Computed values

Compound & Space group & Method & Density of states within about 0.4 eV of the Fermi level [states/eV per atom] & Shear modulus (Hill average) [GPa] & Young's modulus (Hill average) [GPa] & Highest zone-centre vibration of the computed cell [cm⁻¹] & Energy of mixing from TiRu and SiRu in the Pm-3m structure [meV/atom] & Poisson's ratio (Hill average) \\
\hline
TiSiRu$_{2}$ & P4/mmm & GGA-PBEsol & 0.106 & 138.2 & 352.9 & 342.3 & -121.6 & 0.277 \\